Relaxed structures from a DFT study of these cases:
- TiBr4 adsorbed on a full inhibitor layer of (dimethylamino)trimethylsilane (bound by SiMe3(NMe2) + H* → SiC3H9* + C2H7N; 2.8 per nm²) on amorphous SiO2 with 4.1 OH per nm²
- the reaction O-[C3H9Si]* + TiBr4 → O-TiBr3* + [C3H9Si]Br at a full inhibitor layer of (dimethylamino)trimethylsilane (bound by SiMe3(NMe2) + H* → SiC3H9* + C2H7N; 2.8 per nm²) on amorphous SiO2 with 4.1 OH per nm²
- the reaction O-H* + TiBr4 → O-TiBr3* + HBr at a full inhibitor layer of (dimethylamino)trimethylsilane (bound by SiMe3(NMe2) + H* → SiC3H9* + C2H7N; 2.8 per nm²) on amorphous SiO2 with 4.1 OH per nm²
- TiBr4 adsorbed on a full inhibitor layer of (dimethylamino)trimethylsilane (bound by SiMe3(NMe2) + H* → SiC3H9* + C2H7N; 2.8 per nm²), less one molecule per cell, on amorphous SiO2 with 4.1 OH per nm²
- the reaction O-H* + TiBr4 → O-TiBr3* + HBr at a full inhibitor layer of (dimethylamino)trimethylsilane (bound by SiMe3(NMe2) + H* → SiC3H9* + C2H7N; 2.8 per nm²), less one molecule per cell, on amorphous SiO2 with 4.1 OH per nm²
- the reaction O-[C3H9Si]* + TiBr4 → O-TiBr3* + [C3H9Si]Br at a full inhibitor layer of (dimethylamino)trimethylsilane (bound by SiMe3(NMe2) + H* → SiC3H9* + C2H7N; 2.8 per nm²), less one molecule per cell, on amorphous SiO2 with 4.1 OH per nm²

They can include metastable forms and reference structures, such as a clean host or a free molecule. Learned potentials proposed many of the starting structures, and made any amorphous part.

A slab (Br3C9H35O60Si32Ti), relaxed in r2SCAN+rVV10 with the first 34 atoms held:
140
Lattice="12.0481 0 0 -0.1842 12.0409 0 0 0 27.5" pbc="T T F"
H 6.495 8.504 6
H 1.397 2.37 6.221
H 5.891 4.253 6.189
H 11.44 11.547 6.235
O 0.269 11.591 6.618
O 0.771 2.226 6.933
O 8.161 3.645 7.092
H 10.633 4.226 7.212
Si 6.606 3.958 7.436
Si 6.571 8.685 7.449
Si 0.771 0.764 7.654
O 7.192 10.182 7.743
H 2.94 4.14 7.884
Si 9.444 3.98 8.027
O 5.941 2.668 8.148
O 7.549 7.546 8.092
O 5.076 8.57 8.086
O 2.237 0.405 8.21
O 6.488 5.182 8.481
O 9.145 0.083 8.704
O 11.695 0.874 8.784
O 9.067 5.368 8.81
O 3.884 10.753 8.875
O 9.703 2.679 8.951
Si 7.654 6.183 8.968
Si 7.948 10.878 9
Si 3.326 0.06 9.347
Si 10.2 1.178 9.301
Si 4.285 9.267 9.312
O 8.806 9.659 9.647
O 2.968 8.441 9.835
O 6.863 11.426 10.101
O 5.329 9.28 10.562
O 2.308 11.819 10.685
Si 3.004 4.306 9.332
O 3.003 5.9 9.478
O 4.47 1.165 9.663
Si 5.356 2.52 9.659
O 4.37 3.746 9.986
O 1.789 3.618 10.158
O 7.318 6.457 10.523
Si 2.845 7.029 10.592
O 6.543 2.648 10.763
O 10.347 1.105 10.907
Si 9.226 9.49 11.202
O 1.409 6.789 11.322
O 10.711 10.042 11.43
O 11.748 3.278 11.593
O 4.135 7.042 11.593
Si 1.316 3.335 11.684
O 9.037 7.976 11.713
Si 7.123 11.476 11.715
O 9.052 3.182 11.757
Si 10.46 2.366 11.935
Si 4.986 8.402 11.92
Si 7.606 2.466 11.969
Si 7.706 7.081 11.953
Si 2.016 0.318 12.127
O 7.903 0.882 12.062
O 8.218 10.374 12.086
O 2.001 1.949 12.211
O 0.326 11.872 12.368
O 6.425 7.947 12.529
O 1.741 4.586 12.662
Si 1.206 6.124 12.8
Si 11.402 10.654 12.758
O 5.924 11.205 12.771
O 4.003 9.261 12.873
O 8.062 5.965 13.052
O 2.785 11.661 13.238
O 0.245 9.404 13.28
O 10.699 1.843 13.434
O 7.079 2.871 13.446
O 11.776 6.06 13.491
O 1.944 7.243 13.737
O 10.294 11.273 13.779
Si 3.383 10.319 13.932
Si 1.152 8.56 14.318
Si 5.947 11.317 14.416
Si 10.204 0.701 14.47
H 4.359 3.222 14.594
Si 8.396 6.064 14.646
H 5.054 4.842 14.74
O 6.095 0.842 14.788
O 8.667 1.114 14.809
Si 7.274 1.938 14.778
O 9.746 6.957 14.847
H 6.64 7.414 14.841
O 2.271 9.577 14.849
Si 11.3 6.613 14.96
O 4.539 10.74 14.953
O 7.133 10.51 15.126
H 1.606 1.996 15.199
C 4.556 4.041 15.292
O 8.785 4.671 15.328
O 7.139 6.788 15.377
O 0.083 7.968 15.385
H 3.59 4.42 15.631
H 8.116 4.092 15.741
O 11.011 0.691 15.834
H 0.539 3.26 15.822
C 1.157 2.405 16.11
O 7.036 2.867 16.083
O 11.732 5.622 16.195
H 9.898 10.094 16.236
H 1.551 11.303 16.419
H 9.21 8.507 16.584
H 1.969 2.766 16.741
Si 5.581 3.457 16.731
Si 7.49 10.282 16.755
Si 0.13 1.086 16.931
C 9.186 9.558 16.867
H 4.411 1.273 17.022
Br 2.843 6.925 17.068
H 6.16 8.197 17.064
H 8.454 0.54 17.336
C 0.975 11.622 17.288
H 6.553 5.641 17.401
H 5.19 9.639 17.404
H 6.704 0.396 17.527
C 6.181 9.192 17.509
Ti 0.676 6.194 17.593
H 0.354 10.778 17.603
C 4.693 2.113 17.661
C 7.467 11.914 17.653
C 6.079 4.8 17.908
H 9.533 9.637 17.899
H 3.777 2.535 18.085
H 1.686 11.827 18.094
H 10.652 2.481 18.314
H 5.2 5.181 18.434
C 11.249 1.58 18.464
H 5.286 1.735 18.496
H 6.378 9.068 18.578
H 10.566 0.765 18.722
H 6.771 4.409 18.658
H 7.593 11.724 18.723
Br 11.639 7.83 18.847
Br 1.031 4.461 19.113
H 11.904 1.745 19.32

A slab (C9H36O60Si32), relaxed in r2SCAN+rVV10 with the first 34 atoms held:
137
Lattice="12.0481 0 0 -0.1842 12.0409 0 0 0 27.5" pbc="T T F"
H 6.495 8.504 6
H 1.397 2.37 6.221
H 5.891 4.253 6.189
H 11.44 11.547 6.235
O 0.269 11.591 6.618
O 0.771 2.226 6.933
O 8.161 3.645 7.092
H 10.633 4.226 7.212
Si 6.606 3.958 7.436
Si 6.571 8.685 7.449
Si 0.771 0.764 7.654
O 7.192 10.182 7.743
H 2.94 4.14 7.884
Si 9.444 3.98 8.027
O 5.941 2.668 8.148
O 7.549 7.546 8.092
O 5.076 8.57 8.086
O 2.237 0.405 8.21
O 6.488 5.182 8.481
O 9.145 0.083 8.704
O 11.695 0.874 8.784
O 9.067 5.368 8.81
O 3.884 10.753 8.875
O 9.703 2.679 8.951
Si 7.654 6.183 8.968
Si 7.948 10.878 9
Si 3.326 0.06 9.347
Si 10.2 1.178 9.301
Si 4.285 9.267 9.312
O 8.806 9.659 9.647
O 2.968 8.441 9.835
O 6.863 11.426 10.101
O 5.329 9.28 10.562
O 2.308 11.819 10.685
Si 3.012 4.303 9.325
O 3.041 5.898 9.45
O 4.472 1.16 9.661
Si 5.354 2.516 9.655
O 4.37 3.739 9.991
O 1.791 3.617 10.142
O 7.292 6.453 10.516
Si 2.86 7.019 10.568
O 6.541 2.64 10.757
O 10.335 1.099 10.907
Si 9.212 9.482 11.213
O 1.412 6.774 11.256
O 10.689 10.021 11.509
O 11.737 3.272 11.556
O 4.139 7.036 11.582
O 9.039 3.188 11.744
Si 1.305 3.325 11.662
O 9.009 7.964 11.705
Si 7.112 11.477 11.719
Si 10.448 2.374 11.915
Si 7.674 7.078 11.944
Si 4.973 8.403 11.918
Si 7.598 2.465 11.964
Si 1.996 0.294 12.131
O 7.895 0.882 12.071
O 8.201 10.37 12.093
O 1.972 1.93 12.194
O 0.31 11.836 12.379
O 6.411 7.96 12.531
O 1.716 4.581 12.636
Si 1.182 6.127 12.732
Si 11.378 10.645 12.836
O 5.913 11.216 12.779
O 3.992 9.254 12.877
O 7.99 5.95 13.045
O 11.724 6.133 13.328
O 2.741 11.62 13.255
O 10.682 1.879 13.424
O 7.065 2.88 13.437
O 0.18 9.397 13.424
O 1.944 7.22 13.68
O 10.305 11.323 13.864
Si 3.352 10.283 13.954
Si 1.132 8.477 14.362
Si 5.923 11.327 14.425
Si 10.2 0.771 14.501
H 1.058 2.306 14.621
H 4.275 3.493 14.618
Si 8.355 6.147 14.622
O 9.716 7.024 14.726
O 6.072 0.855 14.798
O 8.65 1.149 14.822
Si 7.248 1.954 14.773
H 5.179 5.004 14.771
H 6.634 7.535 14.831
Si 11.248 6.529 14.859
O 2.273 9.496 14.88
O 4.518 10.737 14.956
O 7.12 10.541 15.146
C 4.597 4.263 15.324
O 8.729 4.772 15.379
O 7.118 6.892 15.361
O 0.136 7.751 15.414
H 2.436 1.979 15.664
C 1.407 2.343 15.655
H 8.047 4.153 15.716
H 3.698 4.758 15.699
O 10.995 0.899 15.874
H 10.597 4.748 15.914
O 11.407 5.279 15.869
H 1.408 3.394 15.95
O 7.015 2.915 16.058
H 9.278 8.629 16.329
H 9.966 10.25 16.376
H 1.263 11.194 16.432
Si 0.291 1.321 16.748
Si 5.587 3.545 16.724
C 9.226 9.591 16.835
Si 7.528 10.324 16.765
H 4.468 1.334 16.936
H 6.208 8.241 17.121
H 8.522 0.575 17.35
C 0.931 11.786 17.287
H 6.685 5.642 17.454
H 5.243 9.686 17.458
H 6.77 0.452 17.555
C 4.652 2.189 17.591
C 6.236 9.241 17.555
C 7.529 11.957 17.667
H 3.681 2.576 17.915
H 11.261 3.222 17.912
C 6.15 4.826 17.942
H 9.516 9.442 17.879
H 0.255 11.164 17.879
H 1.814 11.997 17.897
C 11.739 2.289 18.219
H 5.18 1.837 18.479
H 5.29 5.261 18.458
H 6.449 9.133 18.622
H 6.803 4.383 18.697
H 7.661 11.757 18.735
H 11.02 1.712 18.804
H 0.523 2.551 18.877

A slab (Br4C9H36O60Si32Ti), relaxed in r2SCAN+rVV10 with the first 34 atoms held:
142
Lattice="12.0481 0 0 -0.1842 12.0409 0 0 0 27.5" pbc="T T F"
H 6.495 8.504 6
H 1.397 2.37 6.221
H 5.891 4.253 6.189
H 11.44 11.547 6.235
O 0.269 11.591 6.618
O 0.771 2.226 6.933
O 8.161 3.645 7.092
H 10.633 4.226 7.212
Si 6.606 3.958 7.436
Si 6.571 8.685 7.449
Si 0.771 0.764 7.654
O 7.192 10.182 7.743
H 2.94 4.14 7.884
Si 9.444 3.98 8.027
O 5.941 2.668 8.148
O 7.549 7.546 8.092
O 5.076 8.57 8.086
O 2.237 0.405 8.21
O 6.488 5.182 8.481
O 9.145 0.083 8.704
O 11.695 0.874 8.784
O 9.067 5.368 8.81
O 3.884 10.753 8.875
O 9.703 2.679 8.951
Si 7.654 6.183 8.968
Si 7.948 10.878 9
Si 3.326 0.06 9.347
Si 10.2 1.178 9.301
Si 4.285 9.267 9.312
O 8.806 9.659 9.647
O 2.968 8.441 9.835
O 6.863 11.426 10.101
O 5.329 9.28 10.562
O 2.308 11.819 10.685
Si 3.003 4.286 9.328
O 3.037 5.883 9.443
O 4.481 1.157 9.667
Si 5.366 2.516 9.673
O 4.366 3.731 9.994
O 1.782 3.589 10.142
O 7.305 6.434 10.519
Si 2.869 7.011 10.553
O 6.519 2.662 10.83
O 10.3 1.059 10.91
O 1.413 6.778 11.223
Si 9.233 9.487 11.202
O 10.724 9.992 11.474
O 11.722 3.186 11.578
O 4.152 7.019 11.562
Si 1.285 3.284 11.66
O 9.026 7.97 11.692
Si 7.103 11.456 11.729
O 9.046 3.142 11.815
Si 7.674 7.111 11.922
Si 4.971 8.395 11.908
Si 10.44 2.291 11.969
Si 7.588 2.455 12.039
Si 2.001 0.27 12.132
O 7.838 0.87 12.113
O 8.239 10.388 12.088
O 1.979 1.907 12.21
O 0.316 11.804 12.374
O 6.431 8.011 12.471
O 1.652 4.565 12.613
Si 1.141 6.115 12.678
Si 11.419 10.578 12.812
O 5.928 11.157 12.811
O 3.988 9.216 12.879
O 7.972 6.04 13.085
O 11.658 6.2 13.204
O 2.746 11.56 13.224
O 0.229 9.326 13.368
O 10.684 1.758 13.468
O 7.162 2.863 13.574
O 1.94 7.134 13.673
O 10.35 11.198 13.873
Si 3.34 10.237 13.953
Si 1.142 8.403 14.345
H 3.181 3.158 14.395
H 3.793 4.816 14.358
Si 10.23 0.627 14.547
Si 5.903 11.287 14.456
H 1.341 0.883 14.579
H 4.904 3.466 14.6
Si 8.2 6.46 14.646
H 7.624 4.366 14.744
O 6.1 0.815 14.839
O 8.674 0.97 14.848
C 3.908 3.841 14.836
Si 11.225 6.462 14.771
O 9.705 6.984 14.839
Si 7.323 1.859 14.894
H 7.163 8.454 14.924
O 2.276 9.423 14.871
O 4.476 10.734 14.964
O 7.134 7.521 15.182
O 7.043 10.443 15.22
O 7.966 5.008 15.395
O 0.116 7.673 15.37
O 11.461 5.058 15.504
C 1.623 1.154 15.594
H 2.666 0.876 15.742
H 1.529 2.241 15.651
O 10.995 0.687 15.947
O 7.177 2.782 16.201
H -0.021 10.016 16.243
H 10.96 4.774 16.284
H 9.256 8.758 16.478
H 9.751 10.446 16.626
Si 0.375 0.406 16.749
Si 3.69 4.006 16.67
H 2.04 5.85 16.708
H 1.265 4.292 16.938
Si 7.346 10.317 16.897
C 9.077 9.684 17.02
H 5.916 8.297 17.114
C 0.378 10.624 17.052
C 2.146 4.88 17.197
Br 5.331 5.504 17.245
H 1.427 10.357 17.197
H 4.835 1.901 17.286
Ti 7.771 4.09 17.384
H 8.269 0.598 17.461
H 6.511 0.451 17.62
Br 9.965 3.169 17.58
C 6.022 9.246 17.634
H 5.06 9.765 17.606
H 3.104 1.849 17.666
C 3.994 2.478 17.673
C 7.274 11.967 17.747
H 11.881 10.339 17.954
Br 8.546 6.301 18.106
H 9.346 9.514 18.066
H 2.147 5.038 18.278
C 0.425 1.22 18.421
H 0.529 2.305 18.394
H 4.21 2.743 18.709
H 6.257 9.031 18.68
H 7.382 11.776 18.82
H 1.288 0.815 18.96
H 11.585 0.98 19.009
Br 6.991 3.255 19.458

A slab (Br3C6H27O60Si31Ti), relaxed in r2SCAN+rVV10 with the first 34 atoms held:
128
Lattice="12.0481 0 0 -0.1842 12.0409 0 0 0 27.5" pbc="T T F"
H 6.495 8.504 6
H 1.397 2.37 6.221
H 5.891 4.253 6.189
H 11.44 11.547 6.235
O 0.269 11.591 6.618
O 0.771 2.226 6.933
O 8.161 3.645 7.092
H 10.633 4.226 7.212
Si 6.606 3.958 7.436
Si 6.571 8.685 7.449
Si 0.771 0.764 7.654
O 7.192 10.182 7.743
H 2.94 4.14 7.884
Si 9.444 3.98 8.027
O 5.941 2.668 8.148
O 7.549 7.546 8.092
O 5.076 8.57 8.086
O 2.237 0.405 8.21
O 6.488 5.182 8.481
O 9.145 0.083 8.704
O 11.695 0.874 8.784
O 9.067 5.368 8.81
O 3.884 10.753 8.875
O 9.703 2.679 8.951
Si 7.654 6.183 8.968
Si 7.948 10.878 9
Si 3.326 0.06 9.347
Si 10.2 1.178 9.301
Si 4.285 9.267 9.312
O 8.806 9.659 9.647
O 2.968 8.441 9.835
O 6.863 11.426 10.101
O 5.329 9.28 10.562
O 2.308 11.819 10.685
Si 3.003 4.294 9.332
O 3.002 5.888 9.475
O 4.478 1.163 9.668
Si 5.365 2.522 9.675
O 4.375 3.747 9.986
O 1.795 3.578 10.147
O 7.285 6.458 10.508
Si 2.854 7.023 10.585
O 6.515 2.666 10.842
O 10.313 1.067 10.905
Si 9.254 9.483 11.19
O 1.42 6.789 11.308
O 10.76 9.96 11.424
O 11.736 3.225 11.571
O 4.147 7.038 11.581
Si 1.305 3.291 11.67
O 9.026 7.972 11.687
Si 7.121 11.443 11.728
O 9.051 3.149 11.793
Si 10.458 2.315 11.939
Si 7.661 7.132 11.908
Si 4.961 8.417 11.921
Si 7.602 2.449 12.031
Si 2.011 0.277 12.138
O 7.84 0.864 12.102
O 8.282 10.403 12.079
O 1.976 1.908 12.216
O 0.332 11.79 12.348
O 6.427 8.033 12.479
O 1.713 4.551 12.633
Si 1.186 6.092 12.761
Si 11.465 10.538 12.76
O 5.967 11.111 12.823
O 3.956 9.245 12.874
O 7.966 6.034 13.04
O 11.715 6.08 13.345
O 0.289 9.286 13.29
O 2.744 11.606 13.269
O 10.712 1.76 13.422
O 7.224 2.817 13.597
O 1.955 7.13 13.759
O 10.392 11.143 13.819
Si 3.334 10.262 13.973
Si 1.146 8.424 14.366
Si 10.333 0.582 14.472
Si 5.949 11.22 14.471
H 7.602 4.301 14.588
Si 8.178 6.401 14.611
O 8.772 0.858 14.813
O 9.687 6.899 14.844
O 6.197 0.747 14.853
Si 7.439 1.762 14.87
Si 11.238 6.469 14.868
O 2.251 9.474 14.899
H 7.152 8.394 14.957
O 4.504 10.711 14.969
H 2.017 1.692 15.152
H 0.98 3.13 15.223
O 7.13 7.454 15.195
O 7.069 10.339 15.231
O 7.859 4.936 15.291
O 0.065 7.761 15.379
O 11.215 0.667 15.789
C 1.465 2.357 15.822
O 11.474 5.167 15.793
O 7.421 2.648 16.214
H 2.198 2.852 16.465
H 9.306 8.606 16.532
H 9.887 10.273 16.526
H 11.004 5.134 16.635
Si 0.228 1.407 16.829
Br 5.02 5.047 16.764
Si 7.444 10.22 16.895
C 9.182 9.583 16.996
H 1.434 11.431 17.136
Ti 7.14 4.135 17.196
H 6.124 8.127 17.24
H 10.53 3.065 17.325
H 8.332 0.515 17.451
H 6.576 0.344 17.589
C 6.186 9.113 17.697
H 5.195 9.573 17.659
C 7.345 11.874 17.735
C 1.054 0.054 17.796
C 11.247 2.504 17.929
H 9.466 9.487 18.048
Br 8.795 5.693 18.053
H 0.141 11.488 18.338
H 1.755 0.467 18.525
H 11.848 3.222 18.489
H 10.672 1.918 18.65
H 6.446 8.98 18.751
H 7.44 11.692 18.81
Br 6.747 3.087 19.276
